{"formula": "excess Zn atom in non-crystalline SrTiO3", "case": "q = 0, average of the lowest-energy sites of the cells", "xc": "r2SCAN", "remark": "this method missed its lab check; a learned potential made the glass", "shortest Zn–X distance (X = any atom) [Å]": 2.08}
{"formula": "gallium nitride", "sg": "P63mc, #186", "case": "Zn_Ga at the perfect basal screw dislocation, Burgers vector 1/3⟨11-20⟩, line along ⟨11-20⟩, core structure: shuffle set, in the middle of a six-membered ring, one defect per 12.7 Å of line", "xc": "r2SCAN", "nearest-neighbour distance of Zn in the bulk, charge state -1 [Å]": 2.02, "q_Löwdin(Zn), bulk, defect charge -1 [e]": 1.50}